r2SCAN predicts that Au1 Ba8 Pd2 Pt1 (space group P2/m) has an electric field gradient (EFG) Vzz at gold nuclei of 10.3 ×10²¹ V/m², an Au quadrupolar asymmetry parameter ηQ of 0.31, a magnitude of e²qQ/h at the Au site of 136 MHz and a highest Au NQR frequency of 69.0 MHz.